Calculations on the vapor-phase conversion of ReF6 and AlI3 into ReF5I and AlFI2 by exchange of ligands with transition-state theory with Eckart tunneling on PW6B95-D3(BJ)//ωB97X-D3(BJ) (remark: not checked against measurements; overstated, as the saddle lies below the reactants; strong spin-orbit coupling is left out) yield a log10 of the bimolecular rate constant in cm³/(molecule·s) at 100 °C (high-pressure limit) of -15.5, a log10 of the bimolecular rate constant in cm³/(molecule·s) at 200 °C (high-pressure limit) of -15.5, a log10 of the bimolecular rate constant in cm³/(molecule·s) at 300 °C (high-pressure limit) of -15.5 and a log10 of the bimolecular rate constant in cm³/(molecule·s) at 400 °C (high-pressure limit) of -15.4. Calculations on scission of the In-O linkage in In(OH)2(H2O)-OSn(OH)3, a cluster model for an oxide containing In, Ga, Zn or Sn such as IGZO or ITO, by HF in water (3 further explicit waters, etchant at 1 mol/L, a path on which the metal first binds the new group) with B3LYP-D4/C-PCM (remark: this method missed its lab check; the metal has fewer neighbors than in many solids, so may react far more easily than its film; the metal may hold too few waters; ωB97M-V's barriers on metals are below measured ones; forms with a further bridge, which can be much lower, were left out) yield a Gibbs free energy rise ΔG (25 °C, between the two barrier-defining points of ωB97M-V) of 41.1 kJ mol⁻¹. Calculations on Ir on Ge's site in diamond-cubic Ge (space group Fd-3m) (at the measured lattice, charge -1, atom: Ge with 1 Ir at 2.35 Å and 3 Ge at 2.44 to 2.49 Å, 2.3 Å from the defect) with r²SCAN (remark: the ground state's spin is unsure) yield a ground-state Bader charge of Ge of 0.25 e and a Δq_Bader(Ge) relative to the pristine bulk of 0.25 e. With r²SCAN, we obtain for a Si dangling bond (backed by three O) near the interface of SiO2 on Si(110) (4.3 Å into the amorphous SiO2 from interface 2, total charge 0, reaction: Si• + HCl → Si-Cl + H) (remark: one path at one site in one model; the start was held apart, and is no minimum; a doubtful saddle; no saddle lies above both ends; more than one step, with one saddle converged; the path dips below its end; only H's modes are counted; not checked against measurements) a change in forward barrier height due to zero-point energy, for hydrogen of 0.000 eV, a ZPE correction to the forward barrier (D) of 0.000 eV, a change in reverse barrier height due to zero-point energy, H case of 0.131 eV, a zero-point correction to the reverse barrier with deuterium of 0.093 eV, a ΔZPE of reaction for H of -0.131 eV and a ZPE correction to the reaction energy (D) of -0.093 eV. With RPBE//rev-vdW-DF2, we obtain for the reaction Ru(hfac)2(CO)2(g) + 2 AlH3(N(CH3)3)(g) → Ru(s) + 2 AlH2(hfac)(g) + 2 N(CH3)3(g) + 2 CO(g) + H2(g) (hfac: hexafluoroacetylacetonate) (remark: this method missed its lab check, putting depositions too far uphill) an E_elec(products) − E_elec(reactants) of -0.70 eV, a ΔG at 200 °C with each gas at 1 bar of -3.94 eV, a ΔG at 300 °C with each gas at 1 bar of -4.56 eV and a ΔG at 400 °C with each gas at 1 bar of -5.17 eV. Calculations on a Ga atom (bonded to 4 O and 1 H; to 5 O without the defect; 2.08 Å from the defect) at an O vacancy with one H 3.0 Å away (charge +1; as H on metal; the missing O was bonded to 2 In and 2 Ga; the metals nearest to the vacant site are In at 2.2 Å, Ga at 2.4 Å, Ga at 2.4 Å, In at 2.8 Å and Ga at 3.4 Å) in amorphous In-Ga oxide (In:Ga = 1:1) with r²SCAN (remark: not checked against measurements; a learned potential made the glass; without the cell's charged background, about 0.2 eV higher per unit of positive charge; with the core hole its sign may differ) yield an initial-state Ga 1s core-level shift (CLS) from the mean Ga binding energy in the defect-free film of 0.29 eV and a defect-induced initial-state shift in the Ga 1s binding energy of the same atom of -0.02 eV. With rev-vdW-DF2, we obtain for SiH2I2 adsorbed on Si-terminated TaSi2(10-12) precovered with 11.8 Si per nm² (1.53 nm² cell) an I-Si bond length of the adsorbed species of 2.47 angstrom and a Si-H bond length of the adsorbed species of 1.49 angstrom. With rev-vdW-DF2, we obtain for the reaction Si3H8* + F* → SiH3SiH2SiH2* + HF* on Si-terminated MnP-type RhSi(011) (axes b < a < c) precovered with 10.1 F per nm² (1.58 nm² cell) (remark: this method missed its lab check on clean surfaces' barriers; the layer has a lower arrangement that the search missed; the surface itself rearranges; the layer rearranges into a lower form than its reference; may include a further rebuilding of the surface; only an estimate, as no saddle converged; it binds differently on the clean surface; the clean surface's value is doubtful) a coverage-induced shift of the transition-state energy from its clean-surface value, both relative to the gas phase of 1.78 eV. Calculations on Hf on Si's site next to Hf on Si's site in α-quartz SiO2 (space group P3221) (charge +1, spin 1/2, about C1 symmetry, nucleus: O with 2 Hf at 2.08 to 2.14 Å, with the most spin) with DD-PBE0 on HSE06 geometries yield an isotropic hyperfine parameter a for ¹⁷O of -52.8 MHz, a ¹⁷O anisotropic hfi parameter (A∥ − a)/2 of -133 MHz, a quadrupolar coupling constant χ of oxygen-17 of -15.7 MHz and a local spin population from Voronoi analysis of 0.924 electrons. Calculations on bulk diffusion of W in Cu with RPBE (remark: the same calculation in r2SCAN missed its lab check) yield an activation energy for diffusion (including any defect formation energy) of 2.11 eV. With ωB97M-V/SMD//B3LYP-D4 with 12 explicit outer waters plus a DLPNO-CCSD(T) correction found without them, we obtain for the equilibrium [As(C6H4O2)(OH)4]⁻ ⇌ [AsO3(C6H5O2)]²⁻ + H2O + H⁺ in aqueous solution (ligand, in any protonation state: catecholate) (remark: the same calculation in ωB97M-V/SMD missed its lab check; the method's mean absolute error on like measurements is 1.9 log units) an acid dissociation constant (pKa) at 25 °C of 3.9. Calculations on the reaction Na-O + HF → Na-F + H-O of one molecule with one Na-O bond in vitreous Na2Si2O5 (at one 2.39 Å bond picked as typical, with the attacked Na bonded to 4 O, and the leaving O to 1 Si and 5 Na at angles of 80°, 81°, 105°, 117° and 155° to the bond, before the molecule comes) with r2SCAN+rVV10 (remark: a learned potential made the glass) yield a q_Bader(attacked Na) of 0.89 e and a net atomic charge of the leaving O from Bader analysis of -1.62 e. Calculations on the transition state of the gas-phase protolysis Rh(hfac)(CO)2 + N2H4 → Rh(NH2NH)(CO)2 + Hhfac (singlet path, step 1 of 2; Hhfac: hexafluoroacetylacetone (enol), hfac: hexafluoroacetylacetonate) with ωB97X-D3(BJ) yield a r(H–O) for the bond made in the reaction of 1.64 angstrom and a MBO of the H–O bond that forms in the reaction of 0.16. Calculations on the transition state of the gas-phase protolysis ScCp2Cl + HCOOH → Sc(HCOO)Cp2 + HCl (singlet path) with ωB97X-D3(BJ) yield a distance between the Sc and Cl atoms of the bond being broken of 2.90 angstrom, a Mayer bond index of the breaking Sc···Cl bond of 0.36, a distance between the H and O atoms of the bond being broken of 1.53 angstrom, a Mayer bond index of the breaking H···O bond of 0.09, a Sc-O distance (forming bond) of 2.19 angstrom and a Mayer bond order of the developing scandium–oxygen bond of 0.78. Calculations on beryllium interstitial at the In-core 30-degree Shockley partial in InP (space group F-43m) (Burgers vector 1/6⟨112⟩, line along ⟨110⟩, glide plane (111), core structure: glide set, with its core atoms paired along the line, one defect per 16.7 Å of line) with dielectric-dependent r2SCAN hybrid on r2SCAN geometries (remark: the same calculation in r2SCAN missed its lab check in Si; the core shifts or is rebuilt, so it depends on the defects' spacing; includes the potential of a charged line, which depends on the cell) yield a dislocation binding energy of the defect with charge +2, positive if attractive of 1.05 eV. Calculations on Nb on Hf's site in monoclinic HfO2 (space group P21/c) (in its lowest form at each charge) with HSE06 (remark: not checked against measurements) yield an Ω_rel for q = +1 with E_F at the valence-band maximum of -3.8 Å^3, a relaxation volume for q = +1, E_F at the CBM of -3.7 Å^3, a biaxial strain coefficient of the formation energy ((001) plane, tensile strain positive) in charge state +1, Fermi energy at the valence-band maximum of 105 meV/% and a ∂E_form/∂ε for [100] uniaxial loading with free lateral relaxation, tensile strain positive, charge +1, Fermi energy at the VBM of 61 meV/%. Calculations on the reaction N2H4* → NH2NH* + H* on Ir(111) precovered with 1.9 hfac per nm² (1.61 nm² cell, hfac: hexafluoroacetylacetonate) with rev-vdW-DF2 (remark: not checked against measurements) yield a reaction energy E_rxn, non-interacting separate adsorbates of 0.09 eV. Calculations on Ga on Al's site next to interstitial H in alpha-Al2O3 (space group R-3c) (net spin 1 μB at charge -2 and 0 μB at charge -3, in a metastable form at charge -2) with DD-r2SCAN (remark: it has rearranged away from the named sites; the pair isn't bound at some charges; such values missed their lab check) yield an emission FWHM at 0 K for hole capture in charge state -3 of 0.84 eV. Calculations on O_i point defect near the interface of a-HfO2 on a-InGa3Zn2O8 (3.4 Å into the amorphous HfO2 from interface 2, bonded to 2 Hf + 1 O at charge +2, bonded to 3 Hf at charge -2) with TASK (remark: one site in one model; a metastable level in HSE06; the glass itself may hold the carrier; the defect moves or rebonds away from this site; its depth differs with its charge; the same calculation in HSE06 missed its lab check) yield a 0/-1 CTL referenced to the VBM of amorphous InGa3Zn2O8 of 0.68 eV, a 0/-2 CTL referenced to the VBM of amorphous InGa3Zn2O8 of 0.48 eV and a -1/-2 CTL referenced to the VBM of amorphous InGa3Zn2O8 of 0.27 eV. With rev-vdW-DF2, we obtain for an ordered monolayer of the phosphonic acid C8H19O3P (R-PO(OH)2 → RPO3H* + ½ H2, R = octyl) on bare (0001)-oriented titanium surface (3.85 molecules per nm², 2 per cell) (remark: this kind of calculation missed its lab check; r2SCAN+rVV10's magnetism here may be an artefact; such tilts were far too large; a packing with broken molecules is lower, so the layer may not last; without spin, though the layer may be magnetic) an average cant angle of the tails, measured from the surface normal of 44 °. Calculations on a Hf(Ga)-V(Ga) pair in β-Ga2O3 (on the Ga site with 4 O neighbours at a mean 1.84 Å and the Ga site with 4 O neighbours at a mean 1.84 Å, net spin 2 μB at charge +2 and 1 μB at charge +1) with HSE06 (remark: one charge is never the lowest (negative U); the pair isn't bound at some charges) yield a (2+/1+) CTL above the VBM of 1.24 eV and a (2+/1+) CTL below the CBM of 2.97 eV. With HSE06 on r2SCAN geometries, we obtain for an H atom (neighbours Ga at 1.69 Å (which has 3 O), Ga at 1.78 Å (4 O), Ga at 2.10 Å (3 O); nearest O at 2.46 and 2.48 Å) at an O vacancy holding one H (charge 0; as H on metal; the missing O was bonded to 3 Ga; nearest metals Ga at 1.6 Å, Ga at 1.7 Å, Ga at 2.3 Å, Ga at 3.3 Å and Ga at 3.4 Å) in amorphous Ga-Zn-O with Ga:Zn = 5:1 (remark: a learned potential made the glass; this form is never the stable one in HSE06) a s-channel spin population in the atom's projector augmented-wave sphere of 0.067 electrons. With RPBE//rev-vdW-DF2, we obtain for the decomposition of AlH(CH3)2* to Al(CH3)2* + H* over aluminum-terminated RuAl(100) with preadsorbed oxygen (16.7 atoms/nm²) (1.07 nm² cell) (remark: the layer has a lower arrangement that the search missed; the surface itself rearranges; the layer rearranges into a lower form than its reference; only an estimate, as no saddle converged) an E_TS − E(gas-phase reactant) of -1.19 eV. Calculations on the reaction Si-O + H2 → Si-H + H-O of one molecule with one Si-O bond in vitreous Zn2SiO4 (at one 1.62 Å bond picked for a low transition state, with the attacked Si bonded to 4 O, and the leaving O to 1 Si and 2 Zn at angles of 120° and 141° to the bond) with rev-vdW-DF2 on r2SCAN+rVV10 geometries (remark: not checked against measurements; a learned potential made the glass; the search is unsure in glasses with a metal) yield an initial-state energy (molecule next to the bond) referenced to the free gas and the bare glass of 0.59 eV. Calculations on the band of the scissor of NH2 bonded to two Mo (one mode per cell) at the reacting site before the step NH2* → NH* + H* (earlier: NH2 is adsorbed alone) on Mo(110) with no preadsorbed species (1.1 nm² cell) with rev-vdW-DF2 (remark: such values missed their lab check in r2SCAN+rVV10) yield a harmonic vibrational frequency of 1492 1/cm. Calculations on C interstitial near the polar-face interfaces of SiO2 on 4H-SiC, model 3 (0.6 Å into the amorphous SiO2 from interface 2, the C face, (000-1), of 4H-SiC against SiO2, bonded to 1 C + 1 O at charge +2, bonded to 1 C + 1 H + 1 O + 1 Si at charge -2) with HSE06 (remark: one site in one model; one charge is only metastable; includes a wider rearrangement of the stack; the defect moves or rebonds away from this site; this method missed its lab check) yield a 0/-2 CTL referenced to the 4H-SiC VBM of 3.27 eV, a 0/-2 ionization level below the CBM of 4H-SiC of -0.13 eV, a 0/-2 CTL referenced to the VBM of amorphous SiO2 of 5.89 eV and a CTL (0/-2) depth below the a-SiO2 CBM of 1.58 eV. With DD-PBE0 on HSE06 geometries, we obtain for Ca on Al's site next to Ge on Al's site in wurtzite AlN (space group P63mc) (charge -1, spin 1/2, about C1 symmetry, nucleus: Ca with 5 N at 2.19 to 2.96 Å, part of the defect, 3.28 Å from the atom with the most spin) (remark: this charge is never the stable one; the isotropic part lacks core polarization) a ⁴³Ca Fermi contact coupling of -0.04 MHz and an anisotropic ⁴³Ca hyperfine constant b (A∥ = a + 2b) of -0.12 MHz. Calculations on vacancy-mediated Co diffusion in Al2Cu (space group I4/mcm) (starting from Co on Al's site and a vacancy of Al, whose lowest pair has Co moved to Cu's site) with RPBE on r2SCAN geometries (remark: not checked against measurements; the host rearranges differently round the pair and the lone vacancy) yield a solute–vacancy binding enthalpy at 0 K (positive when the pair is bound) of 0.56 eV. Calculations on the Cl(Sb) defect in ordered AlSb0.5As0.5 (space group P-4m2) (an ordered alloy, in the growth that favours it most, with chemical potentials relative to the elements of -2.47 eV for Cl and -0.48 eV for Sb) with r2SCAN+rVV10 with HSE06 band edges (remark: not checked against measurements) yield a defect formation energy of the +2 charge state for E_F at the valence band edge of 0.79 eV, a defect formation energy of the +1 charge state for E_F at the valence band edge of 1.55 eV, a defect formation energy of the 0 charge state for E_F at the valence band edge of 1.96 eV and a formation energy ΔE_f with the Fermi level at the center of the bandgap of 1.96 eV. Calculations on the B(Te) defect in zinc-blende ZnTe with r2SCAN+rVV10 with HSE06 band edges (remark: spin-orbit coupling matters here, and is left out; a charge may not be stable) yield a (1+/0) CTL above the VBM of 0.04 eV and a (1+/0) CTL below the CBM of 2.28 eV. Calculations on Zn/Ti co-substituted Al0.75Sc0.25N in the layered hexagonal phase, kept flat, with cation-site fractions of 8.33% and 8.33%, respectively (stress-free, one quasi-random Al28Sc12Ti4Zn4N48 cell) with r2SCAN+rVV10 yield an average QTAIM atomic charge of Al of 2.51 e, an average QTAIM atomic charge of Ti of 2.06 e, an average QTAIM atomic charge of Sc of 1.88 e, an average QTAIM atomic charge of Zn of 1.13 e and an average QTAIM atomic charge of N of -2.20 e. Calculations on the Os(Zr) defect in baddeleyite (ZrO2) (charge 0, spin 1, about C1 symmetry, nucleus: O with 1 Os at 2.05 Å and 3 Zr at 2.18 to 2.33 Å, 2.05 Å from the atom with the most spin) with HSE06 yield a smallest-magnitude principal value of the ¹⁷O hyperfine tensor of 2.32 MHz, a ¹⁷O A-tensor eigenvalue of intermediate magnitude of -8.38 MHz, a principal component of A(¹⁷O) with the largest absolute value of -9.95 MHz and a core spin-polarisation contribution to A_iso(¹⁷O) of 4.17 MHz.